crystal, symmetry, functional, shear modulus (VRH average) [GPa], VRH Young's modulus [GPa], ν_H, longitudinal wave velocity of the polycrystalline aggregate [km s⁻¹], aggregate shear-wave velocity V_S [km s⁻¹], Debye temperature derived from elastic moduli [K]
ZnPd2Y, "Pmma, #51", SevenNet-0 (machine-learned potential), 22.80, 63.04, 0.383, 3.875, 1.690, 212.6